CeTa3S6 (P6_322) (temperature: 300) was studied in r2SCAN, where its four-phonon scattering rate of heat-carrying phonons normalized to their total rate at 300 K (Boltzmann equation, r2SCAN functional) equals 6.0 % and its phonon MFP at 50% of cumulative κL at 300 K from the Boltzmann transport equation with r2SCAN equals 76.5 nm.
The (10-11) surface of ScTaN2 (P6_3/mmc) was studied in r2SCAN, where its electron work function equals 3.45 eV.
BeSnO3 (Cmcm) was studied in a fit to the RPA's screening (on r2SCAN's bands), where its reciprocal screening length equals 1.44 Å⁻¹.
Sc3ZrON3 (Pm-3m) was studied in PBEsol, where its volume per atom equals 11.2 Å³ per atom.
Hg2GeTe4 (I-4) (start: r²SCAN, carriers: electrons) was studied in G0W0@r2SCAN, where its smallest principal electron effective mass (G₀W₀) equals 0.08 m_0, its G0W0 electron effective mass along the heaviest direction equals 0.10 m_0, its assured DOS mass md* for electrons from G₀W₀ equals 0.08 m_0, its electron complexity factor (G0W0) equals 0.9 and its assured electron complexity factor (G0W0) equals 0.9.
Be3Zr2O7 (P-421m) was studied in HSE06, where its calculated band gap Eg equals 5.37 eV.
Within r2SCAN, Ag2MgSiTe4 (I-4) is found to have a net magnetic moment μ of 0.00 Bohr magnetons per atom.
The (210) surface of HfZrSb (Pnma) was studied in r2SCAN, where its electron work function equals 3.98 eV.
In2Si2O7 (indium disilicate) (P4_12_12) was studied in DD-RSH-CAM with spin-orbit coupling, where its calculated band gap Eg equals 6.37 eV.
YScNbN3 (P3m1) was studied in r2SCAN, where its net magnetic moment μ equals 0.00 Bohr magnetons per atom.
Within HSE06, GdLuO2(O2) (Cm) is found to have a calculated min. direct gap of 5.77 eV.
Within r2SCAN, Mn2Fe3Ge3 (Cmcm) (remark: the magnetic order is undecided) is found to have a net magnetic moment μ of 1.64 Bohr magnetons per atom.
Mn2Fe3Ni3 (P-4m2) (start: r²SCAN) was studied in G0W0@r2SCAN, where its hot-electron lifetime at 2 eV (G0W0) equals 4.1 fs, its G₀W₀ IMFP for 2 eV electrons equals 1.5 nm, its hot-hole lifetime at 2 eV (G0W0) equals 6.7 fs, its hole IMFP at 2 eV (G0W0) equals 0.8 nm, its G₀W₀ IMFP for 5 eV electrons equals 0.9 nm and its single-shot GW IMFP of majority-spin electrons divided by that of minority-spin electrons at 2 eV equals 26.1.
ScBr2Cl (C2/m) was studied in r2SCAN+D4, where its D_calc equals 3.46 g/cm³ and its energy relative to competing phases equals 35 meV atom⁻¹.
Within PBEsol, the (0001) surface of La5CuBi3 (P63/mcm) is found to have a surface energy σ of 0.87 J m-2.
Within r2SCAN, ZnSiS3 (P4_2/mnm) is found to have a calculated min. direct gap of 3.82 eV.